Computed values

KBeSb [P63/mmc] was studied in Kwant, on bands from HSE06 with spin-orbit coupling (remark: or more, for an indirect gap, without phonons), where its tunneling resistance-area product (RA) at zero bias equals 5 log₁₀ of Ω cm².